crystal & space group & system & method & net moment change per monovacancy (ΔM$_{vac}$) [Bohr magnetons] \\
\hline
Sc$_{2}$Mo$_{3}$O$_{12}$ (scandium molybdate) & #13 & neutral Mo vacancy ($\mathrm{V_{Mo}}$) & r²SCAN & 0.00 \\